First-principles data

Within BEEF-vdW, palladium(II) selenide in P63/mmc is found to have a compression modulus of 98 GPa.

Mo6Pt7 in R-3m was studied in EAM (force field) (remark: doubtful: the cell is unstable against strain in DFT), where its compression modulus equals 235 GPa.

beta-lutetium pyrosilicate was studied in SevenNet-0 (machine-learned potential), where its compression modulus equals 148 GPa.

BaCuMnTe3 in P21/m was studied in SevenNet-0 (machine-learned potential), where its compression modulus equals 29 GPa.